Ti2Cl3I2Br in Pm by PBE+D2 -> magnetization M 0.0 μ_B/atom
rutile tin(IV) oxide in P42/mnm by PBE -> formation energy -1.6 eV per atom [measured: formation enthalpy -138.8 kcal/mol (rutile)]
MoNi3 in Pmmn, (100) facet, 4.1 Å thick by LDA -> density of states within about 0.2 eV of the Fermi energy 0.797 states/eV per atom
hafnium(IV) silicate (HfSiO4) in Cmmm, (010) facet, 13.0 Å thick by PW91 -> electron affinity (EA) 5.7 eV
Li4RhH4 in I4/m by PBEsol -> density of states within about 0.2 eV of the Fermi energy 0.137 states/eV per atom
H2P2ZrO6 in P-3m1, 2D sheet, 2 ML by LDA -> calculated electronic band gap 4.3 eV
TlGaSSe, Tl-site Cd (Cd_Tl) in a sheet, Cd doping level: 11.1% by PBEsol (remark: doubtful) -> work function Φ 5.4 eV
InGaSeTe in P3m1, sheet, 3 layers by PET-MAD-S 1.6+D3(BJ) (machine-learned potential) -> cleaving energy 0.3 J m-2
InAlGaN3 in Cm by PBE -> mean interatomic distance between gallium and its 4 nearest neighbouring atoms 1.999 Å, mean interatomic distance between aluminum and its 4 nearest neighbouring atoms 1.929 Å
AlGa4AsSb4 in Cm by r²SCAN -> hole eff. mass (directional harmonic avg.) 0.095 m_0, excess enthalpy over a mechanical mixture of Cm Ga5AsSb4 and Cm Al5AsSb4 8.713 meV per atom
ordered TiSi0.5Ge0.5 in C2/m, neutral Ti-on-Ge antisite defect (Ti_Ge), +2.4% biaxial strain in the (001) plane of the ordered structure, 36-atom supercell, referenced to the pure elements by PBE -> ΔE_f -0.2 eV
RhCo in P-6m2 by SevenNet-0 (machine-learned potential) -> V/N 13 Å³/atom
ditantalum pentoxide (Ta2O5) in Cmmm, (010) facet, 13.1 Å thick by PBE -> γ_surf 0.6 J m-2
titanium monoaluminide (TiAl) in C2/m, (010) facet, 10.2 Å thick by PBE (remark: doubtful: it includes the strain energy of another functional's geometry) -> γ_surf 1.9 J m-2
ordered Hf0.25Zr0.75Se2 in C222 by HSE06 -> calculated electronic band gap 0.6 eV
NaAlSi in P4/nmm, neutral Na-on-Al antisite defect (Na_Al), supercell size: 24 atoms, reference: pure elements by LDA (remark: doubtful: it includes the strain energy of another functional's geometry) -> ΔE_f 1.3 eV